crystal; system; functional; remark; result
Al- and F-doped o-HfO2 (Pca2₁), Al on 6.25% of cation sites and F on 3.12% of anion sites; fully relaxed (zero stress), one Hf30Al2O62F2 SQS realization, single ferroelectric domain, Voigt axes 1 ∥ long lattice vector and 3 ∥ P counted from fluorite; r2SCAN meta-GGA; not checked against measurements; "elastic constant C11 322 GPa; elastic constant C22 396 GPa; elastic constant C33 402 GPa; elastic constant C23 132 GPa; elastic constant C13 90 GPa; elastic constant C12 121 GPa"
Ti-alloyed polar Pca2₁ ZrO2 with Ti on 9.38% of cation sites; fully relaxed (zero stress), one Zr29Ti3O64 SQS realization, single ferroelectric domain, Voigt axes 1 ∥ long lattice vector and 3 ∥ P counted from fluorite; HSE06 hybrid DFT; not checked against measurements; "elastic constant C11 266 GPa; elastic constant C22 388 GPa; elastic constant C33 386 GPa; elastic constant C23 126 GPa; elastic constant C13 71 GPa; elastic constant C12 102 GPa"
wurtzite-structure GaN containing 4.17 at.% lithium and 4.17 at.% phosphorus relative to total cations; zero stress, one Ga44Li2P2N48 special quasirandom structure (SQS), single-domain; HSE06 hybrid DFT; not checked against measurements; "elastic constant C11 348 GPa; elastic constant C12 126 GPa; elastic constant C13 92 GPa; elastic constant C33 380 GPa; elastic constant C44 97 GPa"
polar orthorhombic (Pca21) HfO2 with Dy on 18.8% of the cation sites and compensating vacancies on 4.69% of the O sites; stress-free, one quasi-random Hf26Dy6O61 cell, single domain, axis 1 the long one and 3 along the polarization as counted from fluorite; r2SCAN meta-GGA; "not checked against measurements; the polar phase is strongly distorted"; "elastic constant C11 341 GPa; elastic constant C22 396 GPa; elastic constant C33 395 GPa; elastic constant C23 133 GPa; elastic constant C13 112 GPa; elastic constant C12 124 GPa"
wurtzite GaN with Ca on 16.7% of the cation sites and Ge on 16.7% of the cation sites; stress-free, one quasi-random Ga32Ca8Ge8N48 cell, single domain; DFT-LDA; not checked against measurements; "elastic constant C11 277 GPa; elastic constant C12 125 GPa; elastic constant C13 103 GPa; elastic constant C33 283 GPa; elastic constant C44 72 GPa"
wurtzite GaN with 4.17% of the anions replaced by P; variable-cell relaxation to zero stress, Ga48P2N46 supercell, single-domain state; DFT (PBEsol); not checked against measurements; "elastic constant C11 329 GPa; elastic constant C12 123 GPa; elastic constant C13 89 GPa; elastic constant C33 367 GPa; elastic constant C44 87 GPa"
polar Pca2₁ phase of HfO2 with 18.8 cat.% Nd and compensating vacancies on 4.69% of O sites; fully relaxed (zero stress), one Hf26Nd6O61 SQS realization, single ferroelectric domain, Voigt axes 1 ∥ long lattice vector and 3 ∥ P counted from fluorite; DFT-LDA; "not checked against measurements; the polar phase is strongly distorted"; "elastic constant C11 372 GPa; elastic constant C22 374 GPa; elastic constant C33 371 GPa; elastic constant C23 144 GPa; elastic constant C13 133 GPa; elastic constant C12 147 GPa"
polar orthorhombic (Pca21) ZrO2 with Sc on 6.25% of the cation sites and compensating vacancies on 1.56% of the O sites; (111) film at +3% biaxial strain, one quasi-random Zr30Sc2O63 cell, single domain, axis 1 the long one and 3 along the polarization as counted from fluorite; DFT (PBEsol); "not checked against measurements; the polar phase is strongly distorted"; "elastic constant C11 220 GPa; elastic constant C22 332 GPa; elastic constant C33 347 GPa; elastic constant C23 96 GPa; elastic constant C13 53 GPa; elastic constant C12 68 GPa"
La,Ce-codoped polar orthorhombic (Pca2_1) Hf0.5Zr0.5O2 with La on 12.5% and Ce on 6.25% of the cation sites and compensating vacancies on 3.12% of the O sites; fully relaxed (zero stress), one Hf13Zr13La4Ce2O62 SQS realization, single ferroelectric domain, Voigt axes 1 ∥ long lattice vector and 3 ∥ P counted from fluorite; r²SCAN+rVV10; "not checked against measurements; the polar phase is strongly distorted"; "elastic constant C11 332 GPa; elastic constant C22 371 GPa; elastic constant C33 367 GPa; elastic constant C23 137 GPa; elastic constant C13 117 GPa; elastic constant C12 131 GPa"
wurtzite GaN with 8.33% La on the cation sublattice; (0001) film, ε_xx = ε_yy = +2%, single SQS cell (Ga44La4N48), single ferroelectric domain; r2SCAN meta-GGA; not checked against measurements; "elastic constant C11 273 GPa; elastic constant C12 101 GPa; elastic constant C13 91 GPa; elastic constant C33 307 GPa; elastic constant C44 84 GPa"
wurtzite AlN with Y on 33.3% of the cation sites; stress-free, one quasi-random Al32Y16N48 cell, single domain; r²SCAN+rVV10; not checked against measurements; "elastic constant C11 256 GPa; elastic constant C12 134 GPa; elastic constant C13 122 GPa; elastic constant C33 227 GPa; elastic constant C44 76 GPa"
polar Pca2₁ phase of HfO2 with 6.25 cat.% La and compensating vacancies on 1.56% of O sites; (111) film with ε_xx = ε_yy = -2% in the film plane, one quasirandom Hf30La2O63 supercell, monodomain, index 1 for the long axis, index 3 for the polarization direction relative to fluorite; r²SCAN+rVV10; not checked against measurements; "elastic constant C11 411 GPa; elastic constant C22 374 GPa; elastic constant C33 381 GPa; elastic constant C23 128 GPa; elastic constant C13 134 GPa; elastic constant C12 165 GPa"
La- and F-doped o-ZrO2 (Pca2₁), La on 6.25% of cation sites and F on 3.12% of anion sites; fully relaxed (zero stress), one Zr30La2O62F2 SQS realization, single ferroelectric domain, Voigt axes 1 ∥ long lattice vector and 3 ∥ P counted from fluorite; DFT-LDA; not checked against measurements; "elastic constant C11 365 GPa; elastic constant C22 379 GPa; elastic constant C33 363 GPa; elastic constant C23 139 GPa; elastic constant C13 126 GPa; elastic constant C12 158 GPa"
wurtzite GaN with 8.33% Y on the cation sublattice; (0001) film, ε_xx = ε_yy = +3%, single SQS cell (Ga44Y4N48), single ferroelectric domain; r2SCAN meta-GGA; not checked against measurements; "elastic constant C11 275 GPa; elastic constant C12 94 GPa; elastic constant C13 90 GPa; elastic constant C33 287 GPa; elastic constant C44 94 GPa"
wurtzite GaN with 16.7% Y on the cation sublattice; (0001) film, ε_xx = ε_yy = +1%, single SQS cell (Ga40Y8N48), single ferroelectric domain; r2SCAN meta-GGA; not checked against measurements; "elastic constant C11 275 GPa; elastic constant C12 120 GPa; elastic constant C13 106 GPa; elastic constant C33 267 GPa; elastic constant C44 81 GPa"
polar Pca2₁ phase of ZrO2 with 6.25 cat.% Sr and compensating vacancies on 3.12% of O sites; fully relaxed (zero stress), one Zr30Sr2O62 SQS realization, single ferroelectric domain, Voigt axes 1 ∥ long lattice vector and 3 ∥ P counted from fluorite; DFT (PBEsol); not checked against measurements; "elastic constant C11 327 GPa; elastic constant C22 327 GPa; elastic constant C33 332 GPa; elastic constant C23 112 GPa; elastic constant C13 108 GPa; elastic constant C12 132 GPa"
wurtzite Ga0.75Sc0.25N with 2.08% Lu on the cation sublattice; zero stress, one Ga35Sc12LuN48 special quasirandom structure (SQS), single-domain; DFT (PBEsol); not checked against measurements; "elastic constant C11 281 GPa; elastic constant C12 134 GPa; elastic constant C13 116 GPa; elastic constant C33 247 GPa; elastic constant C44 74 GPa"
polar orthorhombic (Pca21) HfO2 with In on 6.25% of the cation sites and compensating vacancies on 1.56% of the O sites; (111) film at 0% biaxial strain, one quasi-random Hf30In2O63 cell, single domain, axis 1 the long one and 3 along the polarization as counted from fluorite; r2SCAN meta-GGA; not checked against measurements; "elastic constant C11 367 GPa; elastic constant C22 401 GPa; elastic constant C33 405 GPa; elastic constant C23 133 GPa; elastic constant C13 111 GPa; elastic constant C12 144 GPa"
wurtzite-structure AlN containing 4.17 at.% beryllium and 4.17 at.% tin relative to total cations; zero stress, one Al44Be2Sn2N48 special quasirandom structure (SQS), single-domain; DFT-LDA; not checked against measurements; "elastic constant C11 385 GPa; elastic constant C12 140 GPa; elastic constant C13 111 GPa; elastic constant C33 363 GPa; elastic constant C44 112 GPa"
wurtzite AlN with La on 16.7% of the cation sites, with the dopants filling whole columns along c; stress-free, Al40La8N48 cell, single domain; DFT (PBEsol); not checked against measurements; "elastic constant C11 272 GPa; elastic constant C12 129 GPa; elastic constant C13 95 GPa; elastic constant C33 340 GPa; elastic constant C44 76 GPa"
wurtzite AlN with 8.33% Y on the cation sublattice; zero stress, one Al44Y4N48 special quasirandom structure (SQS), single-domain; HSE06 hybrid DFT; not checked against measurements; "elastic constant C11 358 GPa; elastic constant C12 142 GPa; elastic constant C13 117 GPa; elastic constant C33 325 GPa; elastic constant C44 110 GPa"
wurtzite AlN with 50% Y on the cation sublattice; zero stress, one Al24Y24N48 special quasirandom structure (SQS), single-domain; DFT-LDA; not checked against measurements; "elastic constant C11 212 GPa; elastic constant C12 136 GPa; elastic constant C13 118 GPa; elastic constant C33 169 GPa; elastic constant C44 76 GPa"
polar o-ZrO2 (Pca2_1) with a cation sublattice that is 6.25% Mo and 3.12% vacant, the vacancies compensating the Mo; fully relaxed (zero stress), one Zr29Mo2O64 SQS realization, single ferroelectric domain, Voigt axes 1 ∥ long lattice vector and 3 ∥ P counted from fluorite; DFT (PBEsol); not checked against measurements; "elastic constant C11 283 GPa; elastic constant C22 323 GPa; elastic constant C33 314 GPa; elastic constant C23 106 GPa; elastic constant C13 81 GPa; elastic constant C12 110 GPa"
polar orthorhombic (Pca21) HfO2 with Ti on 6.25% of the cation sites; (111) film at 0% biaxial strain, one quasi-random Hf30Ti2O64 cell, single domain, axis 1 the long one and 3 along the polarization as counted from fluorite; DFT-LDA; not checked against measurements; "elastic constant C11 417 GPa; elastic constant C22 414 GPa; elastic constant C33 399 GPa; elastic constant C23 137 GPa; elastic constant C13 127 GPa; elastic constant C12 165 GPa"